Computed values

CaIr2SiP (I4mm); DFT-PBEsol; E_form: -0.94 eV atom⁻¹
HRhSe2 (Pmn21); DFT-r2SCAN (remark: doubtful: it includes the strain energy of another functional's geometry); E_form: -0.31 eV atom⁻¹
La3CSn (Pm-3m); DFT (LDA); E_form: -0.41 eV atom⁻¹
BaYPt2 (P4/mmm); DFT-HSE06; E_form: -1.06 eV atom⁻¹
ordered Mg0.75Cd0.25O (Cmmm); DFT (LDA) (remark: doubtful: it includes the strain energy of another functional's geometry); E_form: -2.59 eV atom⁻¹
LaY2Cu3O6 (C2/m); DFT-PBEsol; E_form: -2.41 eV atom⁻¹
Ag2HgSiS2Se2 (C2); PBEsol+D3(BJ) (remark: doubtful: it includes the strain energy of another functional's geometry); E_form: -0.26 eV atom⁻¹
Ta4Nb3V (P4/mmm); DFT-HSE06 (remark: doubtful: it includes the strain energy of another functional's geometry); E_form: 0.02 eV atom⁻¹
ordered In0.8Al0.2P0.2Sb0.8 (R3m); DFT-HSE06; E_form: -0.22 eV atom⁻¹
Hf3S2Se2Te2 (P3m1); r²SCAN+rVV10+SOC; E_form: -1.45 eV atom⁻¹
Ac2Lu2TeS5 (Amm2); r²SCAN+D3(BJ)-ATM; E_form: -2.37 eV atom⁻¹
CrNi5 (Cmmm); OFR2 (remark: doubtful: it includes the strain energy of another functional's geometry); E_form: 0.01 eV atom⁻¹
BaAuAs (P63/mmc); DFT-PBEsol; E_form: -0.93 eV atom⁻¹
BaPt2Zn4 (I4/mmm); SCAN; E_form: -0.42 eV atom⁻¹
WSi2C3 (P3m1); DFT-HSE06 (remark: doubtful: it includes the strain energy of another functional's geometry); E_form: 0.15 eV atom⁻¹
niobium monotelluride (P63/mmc); PET-MAD-S 1.6 (machine-learned potential); E_form: -0.21 eV atom⁻¹